Compound & Case & Functional & Remark & IR band intensity per simulation cell (sum over both field directions parallel to the surface) [km/mol] \\
\hline
Q³ α-cristobalite SiO$_2$(101) surface (4.9 SiOH nm⁻²) & band of the antisymmetric C-H stretch of CH3 bonded to Al (8 modes per cell) at the reacting site after the step O-SiMe3* + Al2Me6 → O-Al2Me5* + SiMe4 (earlier: SiMe3(NMe2) binds at O-H and loses NMe2 as HNMe2), 1.6 nm² surface cell & PBEsol & not checked against measurements; the product may have lower forms; rough, from few k-points & 78 \\